Computed values

r2SCAN run on LaScO3 in R-3, no. 148, on the lattice of LaLuO3 (remark: without LO-TO splitting) finished: highest phonon wavenumber at q = 0 (without LO–TO splitting) = 541 cm-1